thortveitite-type In₂Si₂O₇ by AM05 (remark: doubtful) -> orientationally averaged effective hole mass (harmonic average) 2.091 mₑ
trigonal Ba₃Hf₂SnO₉ [P-3m1, No. 164] by PBEsol (remark: doubtful) -> orientationally averaged effective hole mass (harmonic average) 1.123 mₑ
tetragonal CsPbI₃ [I4/mcm, No. 140] by AM05 -> orientationally averaged effective hole mass (harmonic average) 0.225 mₑ
trigonal SnGeSi₂O₈ [P3, No. 143], +1.6% biaxial strain in the (0001) plane by PBE+D3 -> orientationally averaged effective hole mass (harmonic average) 2.370 mₑ, energy difference ΔE with respect to the unstrained lattice 1.749 meV/atom, average of the two in-plane principal stresses (tension taken as positive) 0.959 GPa